rVV10 run on TaNbW2S8 (tantalum niobium tungsten sulfide) (P-6m2, no. 187), Cl_S (site 2 of 4), 1 in every 24 substituted finished: density of states within about 0.4 eV of the Fermi energy = 0.456 states/eV per atom
WC run on Mg2La3Pt2AuIn (Amm2), neutral Mg-on-In antisite, 36-atom cell finished: density of states within about 0.4 eV of the Fermi energy = 0.697 states/eV per atom
HSE06 run on C1 Ge1 Si1 (Cm, no. 8), V_Si (q = 0) (next to 2 C), periodic cell with 36 atoms finished: density of states within about 0.4 eV of the Fermi energy = 0.147 states/eV per atom
HSE06 run on NbV3O8 (niobium vanadium oxide) (Cm, no. 8), Fe_V (site 2 of 3), Fe doping level: 11.1% finished: density of states within about 0.4 eV of the Fermi energy = 0.000 states/eV per atom, total spin magnetic moment of the cell = 15 μ_B, max. atomic spin moment m_s = 4.085 μ_B
rev-vdW-DF2 run on NbW4S10 (niobium tungsten sulfide) (Cm, no. 8), V_S (q = 0) (site 6 of 10), periodic cell with 30 atoms finished: density of states within about 0.4 eV of the Fermi energy = 0.267 states/eV per atom
v2-sregTM run on Sc2Ru12P7 (P-6), Se substituting for P (7-fold site), 1 in 14 finished: density of states within about 0.4 eV of the Fermi energy = 0.479 states/eV per atom
BEEF-vdW run on intermetallic Hf2Cu3Ga (Fmmm, no. 69) finished: density of states within about 0.4 eV of the Fermi energy = 0.699 states/eV per atom
r2SCAN run on Ti6O (titanium oxide) (C2/m, no. 12), Bi_Ti, 1 in every 24 substituted finished: density of states within about 0.4 eV of the Fermi energy = 0.892 states/eV per atom
LDA run on MgCuP (magnesium copper phosphide) (P6_3/mmc, no. 194), Ga_Mg, Ga doping level: 5.56% finished: density of states within about 0.4 eV of the Fermi energy = 0.114 states/eV per atom
HISS run on Fe6AlGe (iron aluminum germanide) (P-6m2, no. 187), V_Fe (q = 0) (site 1 of 2), periodic cell with 24 atoms (remark: doubtful: the cells may be in different spin or electronic states, so their differences needn't come from the stated change) finished: density of states within about 0.4 eV of the Fermi energy = 0.273 states/eV per atom, spin polarization near the Fermi level = -11.53 %, total spin magnetic moment of the cell = 48.26 μ_B, max. atomic spin moment m_s = 3.148 μ_B
HSE06 run on HfTi5N6 (P4/mmm), neutral Ti-on-Hf antisite, 48-atom cell finished: density of states within about 0.4 eV of the Fermi energy = 0.335 states/eV per atom
r2SCAN run on intermetallic Mg3ZrIr4 (P4/mmm, no. 123) finished: density of states within about 0.4 eV of the Fermi energy = 0.366 states/eV per atom
OFR2 run on Ag2 Mg1 Se4 Te1 (Imma, no. 74) finished: density of states within about 0.4 eV of the Fermi energy = 0.335 states/eV per atom
r2SCAN run on Ti2CrMoC4 (titanium chromium molybdenum carbide) (P-1, no. 2) finished: density of states within about 0.4 eV of the Fermi energy = 0.281 states/eV per atom, max. atomic spin moment m_s = 1.951 μ_B
r²SCAN+D3(BJ)-ATM run on B6 C1 (R-3m, no. 166), Ge_C, 1 in every 8 substituted finished: density of states within about 0.4 eV of the Fermi energy = 0.113 states/eV per atom
r2SCAN run on intermetallic NbIrCo4 (F-43m, no. 216), Mn_Co, 1 in every 16 substituted finished: density of states within about 0.4 eV of the Fermi energy = 0.885 states/eV per atom, spin polarization near the Fermi level = -50.69 %, total spin magnetic moment of the cell = 29.64 μ_B, max. atomic spin moment m_s = 3.097 μ_B